Calculated properties

YbNiC<sub>2</sub> (010) surface (Amm2), 4.5 Å thick film / mBEEF (remark: 4f levels left out; 4f moments left out) / calculated E<sub>g</sub>^dir: 0.653 eV
AlAsO<sub>4</sub> (Cmmm) / vdW-DF-cx / calculated E<sub>g</sub>^dir: 1.411 eV